Computed values

compound & symmetry & system & method & remark & result \\
\hline
Hf$_3$RhPd$_2$Al$_3$ & P$\bar{6}$2m & (10$\bar{1}$0) face, 6.2 Å thin film & r2SCAN+D3(BJ)-ATM & - & surface energy σ 2.4 J/m2 \\
RuCo4Ni3 & Pmm2 & (110) surface, 10.1 Å film & PBEsol & - & surface energy σ 2.5 J/m2 \\
NiMo$_3$Al$_2$B$_4$ & Cm & - & PBEsol & - & volume per atom 11 Å³ per atom \\
TaNbN$_2$ & P$\bar{6}$2m & neutral vacant Ta site (Va$_{Ta}$) (site 2 of 2), supercell of 36 atoms & HSE06 & - & mean density of states in a window of roughly ±0.4 eV centred on E$_F$ 0.117 states/eV per atom \\
Cd5Zn3Se6Te2 & R3m & In substituting for Zn (site 1 of 3), 1 in 9 & r2SCAN+D3(BJ)-ATM & doubtful: the moment doesn't fit the electron count, so bands are partly filled on this k-mesh & total magnetic moment per cell 0.556 Bohr magnetons; maximum atom-resolved spin moment 0.139 Bohr magnetons \\
Y3Rh2NiIn3 & P-62m & (10-10) surface, 6.4 Å film & r2SCAN+rVV10 & doubtful: it includes the strain energy of another functional's geometry & surface energy σ 1.6 J/m2 \\
YMnVSi$_2$ & I$\bar{4}$m2 & neutral Mn-on-vanadium antisite defect (Mn$_{V}$), supercell of 25 atoms & PBEsol & doubtful & mean density of states in a window of roughly ±0.4 eV centred on E$_F$ 0.624 states/eV per atom; degree of spin polarisation around E$_F$ 2.00 %; total magnetic moment per cell 7.483 Bohr magnetons; maximum atom-resolved spin moment 2.083 Bohr magnetons \\
Zr$_2$TiS$_3$Se$_3$ & Cm & nanosheet, layer count 2 & rVV10 & - & ionisation energy 5.8 eV \\